First-principles data

According to DFT (r2SCAN), Ba2LaTeO6 (No. 12) has a plasma energy of 1.84 eV, a Fermi-surface rms average of vF of 2.84 ×10⁵ m/s, an electrical resistivity times electron MFP of 43.1 ×10⁻¹⁶ Ω m², a smallest principal plasma frequency of 1.84 eV, a maximum plasma energy ħω_p of 1.86 eV and a best-axis ρλ of 42.2 ×10⁻¹⁶ Ω m².